rutile SnO2 in P42/mnm, Fe on Sn's site, charge -1, 5 unpaired electrons
functional: HSE
interatomic separation r(Fe-O) for the 4 O atoms closest to Fe: 2.04 Å
Fe–O bond-stretching force constant (4 nearest O neighbours): 2.2 eV/Å²
interatomic distance r between Fe and its 5th–6th closest O atoms: 2.04 Å
Fe–O stretching force constant for the 5th to 6th nearest O atoms: 1.9 eV/Å²